## reaction Ni(tmeda)Cl2* → Ni(CH3N(CH3)CH2CHN(CH3)CH3)Cl2* + H* on Al/Ni-terminated NiAl(110) precovered with 3.0 CH3CH(CH2)CH3 per nm², 1.64 nm² cell, tmeda: tetramethylethylenediamine
optB88-vdW//rev-vdW-DF2 results
remark: the same calculation in rev-vdW-DF2 missed its lab check on clean surfaces' barriers; the layer rearranges into a higher form than its reference, and a lower one may exist
activation energy (E_a) relative to the adsorbed reactant state: 2.60 eV
apparent activation energy relative to the gas-phase reactant: 1.00 eV
change in transition-state energy from the clean surface, with both energies relative to the gas: 0.49 eV

## α-cristobalite SiO2(101) with 2.4 OSiMe3 and 2.4 OH per nm², W atom (in a molecule with no bond to the surface; bonded to 4 N) of intact adsorbed W(NtBu)2(NMe2)2, coverage 0.61 per nm²
r2SCAN+rVV10 results
remark: one of several forms of this termination
d_min(W–N): 1.77 Å
maximum W–N bond length: 1.97 Å
vertical distance above the highest heavy atom of the adsorbate-free surface: 1.8 Å

## cobalt metal (Co) (space group Fm-3m), free-standing (100) slab, 2.94 nm thick,, at 300 K, for charge transport in the [001] direction in a slab of 17 atomic planes
r2SCAN on rescaled PBEsol geometries results
remark: not checked against measurements; a lower magnetic state may have been missed
Sharvin conductance per unit width with E_F shifted by -0.2 eV: 46.2 G₀/nm
Sharvin conductance per unit width with E_F shifted by -0.1 eV: 46.0 G₀/nm
Sharvin conductance per unit width with E_F shifted by +0.1 eV: 46.7 G₀/nm
Sharvin conductance per unit width with E_F shifted by +0.2 eV: 48.6 G₀/nm

## bare amorphous Al2O3, etch step ClF3(g) → ClF2 (on 1 Al and 1 O) + F (on 1 Al) (ClF3 breaking its Cl-F bond), 1.11 nm² cell
rev-vdW-DF2//r2SCAN+rVV10 results
remark: not checked against measurements; one patch of a glass that a learned potential made
adsorption energy ΔE_ads of the unreacted species (more negative = more strongly bound): -1.03 eV

## ordered Hf0.5Zr0.5O2 (space group Pc), Ti_Hf–H_i, polar orthorhombic phase, alternating Hf and Zr (001) layers, charge state -3, C1 symmetry
PBEsol at r2SCAN's lattice results
hydrogen–zirconium bond distance in the defect center: 1.971 Å

## alpha-tin(II) oxide, N_O–H_i, charge 0, C1 but nearly Cs symmetry, local vibrational mode: the 3rd highest of 4, a bend or wag of H across its bond to N
RPBE at r2SCAN's lattice results
harmonic vibrational wavenumber: 623 1/cm

## aqueous cleavage of the Si-O bond of Si(OH)3-OB(OH)3⁻ (a cluster model of borosilicate glass) by two HF, with 3 extra water molecules treated explicitly, 1 mol L⁻¹ preassembled etchant, via an associative pathway
LC-ωPBE-D3(BJ)/SMD//B3LYP-D4 results
remark: this method missed its lab check
G_rel of the reactant complex (RC) at 25 °C, with the infinitely separated reactants set to zero: -9.7 kJ/mol
activation free energy from the separated reactants to the first transition state (Si–F bond formation) at 25 °C: 34.6 kJ/mol
Gibbs free energy of the first intermediate (adduct) relative to the separated reactants at 25 °C: 27.7 kJ/mol
Gibbs free energy change from the isolated reactants to the second transition state (hydrogen transfer) at 25 °C: 52.0 kJ/mol
relative Gibbs energy of the adduct INT2 (25 °C, separated reactants as zero): 4.4 kJ/mol
relative Gibbs energy of TS3 (Si-O scission, 25 °C, separated reactants = 0): 17.0 kJ/mol

## lone Na ad-atom on Rh(110)
PBEsol results
remark: the same calculation in r2SCAN+rVV10 missed its lab check on metal adatoms
adatom adsorption energy E_ads (gas-phase atom as zero, negative if bound): -2.516 eV

## 4H-carborundum, P_C–Ti_Si, 4H polytype, charge 0, spin 1/2, on the quasi-cubic site of C and the quasi-cubic site of Si, about Cs symmetry, nucleus: Si with 4 C at 1.83 to 1.90 Å, 3.23 Å from the atom with the most spin, mean of 2 alike
HSE06 results
remark: not fully relaxed
net unpaired spin inside the atomic Voronoi polyhedron: 0.006 electrons
atomic s spin population ρ_s (PAW sphere): 0.002 electrons
p-projected spin magnetization within the atom's PAW sphere: 0.002 electrons

## zinc-blende ZnS (space group F-43m), S on Zn's site, charge +1, Cs but nearly C2v symmetry, local vibrational mode: the 2nd highest of 3, an asymmetric S-S-S stretch
r2SCAN results
remark: may lie within the host's longitudinal optical band
harmonic vibrational wavenumber: 362 1/cm
vibrational wavenumber in the harmonic approximation using a cell with 64 sites and a single k point: 363 1/cm
harmonic wavenumber ω for the ³⁴S-labeled defect (³⁴S replacing its own ³²S): 359 1/cm

## amorphous indium gallium zinc oxide with an atomic ratio of In:Ga:Zn = 3:1:1, O atom (neighbours Ga at 1.82 Å (which has 5 O), Ga at 1.85 Å (4 O), In at 2.47 Å (6 O); 2.35 Å from the defect) at an O vacancy with one H 2.8 Å away (charge -1; as H on metal; the missing O was bonded to 3 In; the metals nearest to the vacant site are In at 1.6 Å, In at 1.8 Å, In at 2.3 Å, In at 3.2 Å and Ga at 3.6 Å)
LAK on r2SCAN geometries results
remark: such values missed their lab check; a learned potential made the glass; it may ionize in a larger cell; metals trap two of the electrons, and in HSE06 such forms are almost never as stable as charge +1
C_Q (e²qQ/h) of ¹⁷O: 5.04 MHz
EFG asymmetry parameter η: 0.22

## titanium (Ti) (space group P6_3/mmc), diffusion of interstitial S, at the highest saddle for in-plane diffusion in (001), S coordinated by 6 Ti, host Ti displaced off lattice sites
r2SCAN results
Bader charge on S: -1.86 e
S Bader volume: 20.0 Å3

## amorphous oxide of In and Zn in the atomic ratio 2:1, O atom (bonded to 4 In; 3.51 Å from the defect) at an O vacancy holding two H (charge +2; as one H on metal and a hydroxyl; the missing O was bonded to 2 In and 2 Zn; nearest metals Zn at 2.2 Å, In at 2.2 Å, Zn at 2.3 Å, In at 2.6 Å and In at 2.9 Å)
HSE06 on r2SCAN geometries results
remark: such values missed their lab check; a learned potential made the glass; includes a lasting rearrangement of the glass
C_Q (e²qQ/h) of ¹⁷O: 1.97 MHz

## Si0.5Ge0.5(100)-(2×1), with one Cl on each dimer atom, etch step (*Si)GeCl3 + *Ge-Cl → *Si + *Ge + GeCl4(g) (GeCl4 leaving, with a neighbour's Cl; once the site has reacted with 2 Cl2), at the Ge that starts bonded to Cl at 2.18, Cl at 2.18, Cl at 2.19, Cl at 2.78 and Si at 2.53 Å, whose 2.53 Å bond breaks, 1.22 nm² cell
HSE06-D3(BJ)//r2SCAN+rVV10 with a ωB97M-V cluster correction results
remark: not checked against measurements; includes the strain of a crowded layer; may include the relief of strain in an etched pit; one random arrangement of the alloy
reaction energy to the adsorbed final state, before desorption: -0.55 eV

## monoclinic zirconium oxide (space group P2_1/c), Mg_Zr center, total magnetic moment 1 μB for q = -1 and 0 μB for q = -2
HISS + one-dimensional multiphonon theory with HSE06 coupling results
remark: one charge is never the lowest (negative U); the host also self-traps holes; from an extrapolated curve; near or past the s-wave limit, so it only shows fast capture; such values missed their lab check badly, and real capture can be far faster
direct nonradiative multiphonon hole capture cross section at T = 300 K, initial charge state -2: 2.7e-12 cm²

## aqueous-phase reaction [Hg(C3H4N2)(H2O)5]²⁺ + C3H4N2 → [Hg(C3H4N2)2(H2O)2]²⁺ + 3 H2O, ligand, in any protonation state: pyrazole
PBE0-D3(BJ)/SMD//B3LYP-D4 with no outer waters results
remark: the same calculation in ωB97M-V/SMD missed its lab check; the method's mean absolute error on like measurements is 10.0 log units
decadic logarithm of the complexation constant at 25 °C: 10.3

## single H substituting for one O in amorphous In–Sn oxide of composition In:Sn = 9:1, Fermi level at the CB minimum, reservoirs ½O2 and ½H2
HISS results
remark: a learned potential made the glass; not checked against measurements; some of its traps are shallow in r2SCAN, and may ionise in a larger cell
formation energy standard deviation among defect sites, charge +1: 0.49 eV

## bare rutile SnO2(110), ordered monolayer of the amine C4H11N (R-NH2 → RNH2*, R = butyl), 4.66 molecules per nm², 2 per cell
rev-vdW-DF2 results
remark: this kind of calculation missed its lab check; sensitive to the slab's thickness; such tilts were far too large; not every molecule is bonded to the surface
mean chain tilt from the substrate normal: 31.5 degrees

## elementary step SiClF3* + * → SiClF2* + F* on Mo5Si3(110) with Si termination
RPBE//rev-vdW-DF2 results
remark: not checked against measurements
ΔE_r (each adsorbed species calculated separately): -0.09 eV

## Ir(111) surface with a 1/4 ML (2×2) oxygen overlayer in fcc hollow sites, O atom (bonded to H and Si, and to Ir of the surface; donating an H bond to O) of intact adsorbed SiMe3(OH), surface coverage 0.98 nm⁻²
RPBE ΔSCF on r2SCAN+rVV10 geometries results
remark: its lab check passed, but had no case like this
E_B(O 1s) (E_F = 0, calibrated to one experimental line): 532.13 eV

## ordered Ga0.75Al0.25P (space group P-43m), Hf_Al center, chemically ordered alloy
HSE06 results
remark: spin-orbit coupling matters here, and is left out; less sure for a partly filled d or f shell; this method missed its lab check
(+1/0) level relative to the valence band maximum: 1.68 eV
(+1/0) level's depth below the conduction band minimum: 0.60 eV

## non-crystalline Nb2O5, reaction Nb-O + H2S → Nb-SH + H-O of one molecule with one Nb-O bond, for the bond with the lowest-energy transition state found
rev-vdW-DF2 on r2SCAN+rVV10 geometries results
remark: barely checked against measurements; a learned potential made the glass; probably about 0.2 eV too low, to judge by coupled cluster on molecules; the search is unsure in glasses with a metal; the molecule may have easier ways to react; the attacked bond doesn't fully break; a higher saddle may lie on the way
reaction barrier measured from the molecule's most stable state beside the bond: 0.27 eV

## amorphous indium gallium zinc oxide with an atomic ratio of In:Ga:Zn = 10:1:1, O atom (bonded to 3 In; 3.02 Å from the defect) at an O vacancy (charge +2; the missing O was bonded to 3 In; nearest metals In at 1.8 Å, In at 2.4 Å, In at 2.5 Å, In at 3.2 Å and In at 3.3 Å)
LAK on r2SCAN geometries results
remark: such values missed their lab check; a learned potential made the glass
C_Q (e²qQ/h) of ¹⁷O: 4.20 MHz

## CoSi2 (space group Fm-3m), V on Co's site
RPBE on r2SCAN geometries results
remark: not checked against measurements
heat of solution of vanadium (references: bulk V and bulk Co): 2.12 eV